Calculated properties

crystal  space group  system  method  result
kagome-staircase Ni3V2O8  -  Ir substituting for vanadium (Ir_V), 1 in 4  DFT-HSE06  lattice constant a 5.952 Å; lattice constant b 11.43 Å; lattice constant c 8.245 Å; mean distance from the doped site to its 4 nearest neighbours 1.854 Å; change in volume per atom 0.880 %
orthorhombic Ti3Si  No. 63  Ga substituting for Si (Ga_Si), 1 in 8  DFT-r2SCAN  lattice constant a 5.743 Å; lattice constant b 9.592 Å; lattice constant c 4.513 Å; mean distance from the doped site to its 12 nearest neighbours 2.811 Å; change in volume per atom 0.562 %
orthorhombic BaP10  No. 36  Na substituting for Ba (Na_Ba), 1 in 6  DFT-r2SCAN  lattice constant a 6.491 Å; lattice constant b 12.83 Å; lattice constant c 12.12 Å; mean distance from the doped site to its 12 nearest neighbours 3.572 Å; change in volume per atom -0.210 %
cubic ScRuGa3  No. 221  Zn substituting for Ga (Zn_Ga) (14-fold site), 1 in 18  DFT-r2SCAN  lattice constant a 6.209 Å; mean distance from the doped site to its 14 nearest neighbours 3.063 Å; change in volume per atom -0.337 %
monoclinic Sb6Se4Te5  No. 12  -  rVV10  lattice constant a 20.28 Å; lattice constant b 4.272 Å; lattice constant c 14.09 Å
orthorhombic TiRh2Al8  No. 71  Ag substituting for Rh (Ag_Rh), 1 in 6  DFT-r2SCAN  lattice constant a 3.947 Å; lattice constant b 7.516 Å; lattice constant c 11.48 Å; mean distance from the doped site to its 10 nearest neighbours 2.714 Å; change in volume per atom 1.287 %
monoclinic Ba2CoSi2O7  -  -  DFT-HSE06  lattice constant a 8.468 Å; lattice constant b 10.76 Å; lattice constant c 8.487 Å
Mo3ReS6Te2  Pmm2  -  r2SCAN+D3(BJ)  lattice constant a 3.219 Å; lattice constant b 12.94 Å; lattice constant c 5.662 Å